Simulation summary

tetragonal BF2 (P42/mnm, tetragonal) by TM → N(E) within ~0.2 eV of EF 0.575 states/eV per atom